HSE gives a neutral Mg-on-Sc antisite in MgY2ScC (space group P4/mmm) (40-atom cell) a DOS within ~0.4 eV of E_F of 0.660 states/eV per atom.

LDA predicts that ordered As₂Te₀.₅S₂.₅ (space group Cm) has a harmonic mean of the directional hole effective masses of 0.469 m0.

LDA gives NSc₂Y (space group R-3m) (remark: doubtful: it includes the strain energy of another functional's geometry) a heat of formation of -1.20 eV per atom.

HSE12s predicts that a sheet of Hf2SnS6 (space group P-31m) (2 layers) has a theoretical band-gap energy of 1.65 eV.

HSE predicts that In₂NiSc₂Sn₄(100) surface (space group Cmmm) (6.3 Å slab) has a work function φ of 4.11 eV.

r²SCAN predicts that O₆ScTaZr (space group P4₂nm) has a heat of formation of -3.54 eV per atom.

rev-vdW-DF2 gives a sheet of MoReS₄ (space group Pc) (2 ML) a cleaving energy of 0.41 J m⁻².

GGA-PBEsol predicts that a neutral phosphorus-on-ruthenium antisite defect (PRu) in FeP₂Ru (space group Pmc2₁) (32-atom supercell, referenced to the pure elements) has a defect formation energy of 3.37 eV.